DFT results

Crystal; Space group; Functional; Result
Sr2CuGa7; P-4m2; r2SCAN; "colour CIELAB (L*) 81; colour CIELAB (a*) -3; colour CIELAB (b*) 2; colour CIELAB (C*) 3"
K2Ag2TeSe4; C2/m; HSE06; calculated band gap 0.22 eV
Y6Ni2Te; Immm; r2SCAN; "interband ε2 (3 eV) 11; interband ε2 (5 eV) 6.3"
Ni2Mn3O8; C2/m; r2SCAN+U; "mean Bader charge (Ni) 1.38 e; mean Bader charge (Mn) 1.99 e; mean Bader charge (O) -1.09 e"